With DFT-PBEsol, we obtain for Sn2Cd3SSe4 (Imm2, orthorhombic) a hole mass (harmonic mean over directions) of 0.840 m_e. With DD-r2SCANH, we obtain for Nb2O5 (niobium pentoxide) (C2/m, monoclinic) (+1.6% strain applied along the [100] axis) a calculated band gap of 5.1 eV. In experiments on unstrained Nb2O5 (amorphous), the band gap is 3.4 eV. Calculations on HfCo2Ga (Fm-3m) (-3% uniaxial strain along [111]) with hybrid DFT (HSE06) (remark: doubtful) yield an energy relative to the unstrained cell of 10.13 meV/atom and a uniaxial stress, positive in tension of -7.400 GPa. With hybrid DFT (HSE06), we obtain for Cd3ZnSe2Te2 (R3m, rhombohedral) a calculated smallest direct gap of 1.094 eV and a hole mass (harmonic mean over directions) of 0.294 m_e. Calculations on ZnTe (zinc telluride) (P63mc, hexagonal) (1 GPa) with evGW0@r2SCAN yield a calculated smallest direct gap of 2.654 eV. Measurements on ZnTe (zinc blende, F-43m) at ambient pressure find a band gap of 2.25 eV. Calculations on Hf3AgGa2 (P4/mmm, tetragonal) with r2SCAN+D3(BJ) yield an energy of formation of -0.3 eV/atom. With DFT (r2SCAN), we obtain for RbLiZn3O4 (Cm, monoclinic) a volume of 13 Å³/atom. Calculations on SrCd4 (I4/mmm) with hybrid DFT (HSE06) yield a density of states within about 0.2 eV of the Fermi level of 0.458 states/eV per atom. With MACE-MPA-0 (machine-learned potential), we obtain for Sr2MgBN3 (P4/mmm, tetragonal) a bulk modulus of 82 GPa. Calculations on Ba4Sn2SeS7 (P1, triclinic) with DFT-PBEsol (remark: doubtful: the cells may differ in a second way, such as a distortion that only some of them made, so their differences needn't come from the stated change) yield a calculated band gap of 1.9 eV. Calculations on MgGeP2 (magnesium germanium phosphide) (P-4m2, tetragonal) (-1% strain applied along the [100] axis) with PBEsol on HSE06 bands with spin–orbit coupling yield an electron mobility at 300 K (mean over directions) of 1057 cm²/(V s), an electron mobility at 300 K (along the stress) of 649.4 cm²/(V s), an electron mobility at 300 K (across the stress, on average) of 1261 cm²/(V s), a hole mobility at 300 K (mean over directions) of 74.07 cm²/(V s), a hole mobility at 300 K (along the stress) of 177.0 cm²/(V s) and a hole mobility at 300 K (across the stress, on average) of 22.63 cm²/(V s). Calculations on RbLiGeF6 (P312) with hybrid DFT (HSE06) yield a calculated band gap of 8.7 eV.